DFT results

r2SCAN+rVV10 run on CsPt5GaTe2 (cesium platinum gallium telluride) in P4/mmm finished: ρ = 12.07 g/cm³, crystal binding energy relative to isolated atoms = 4.87 eV per atom, electronic DOS g(EF) = 0.576 per eV per atom
r2SCAN+rVV10 run on K2Sn2S5 (potassium tin sulfide) in C2/c finished: formation energy per atom = -0.93 eV per atom